compound & space group & method & crystallographic density Dx [g/cm^3] & E_compound − E_competing phases [meV atom⁻¹] & energy of cohesion [eV atom⁻¹] & total DOS at the Fermi energy [per eV per atom] \\
\hline
ScFe6Al6 & Immm, No. 71 & DFT (r2SCAN) & 5.04 & -15 & 4.46 & 0.43 \\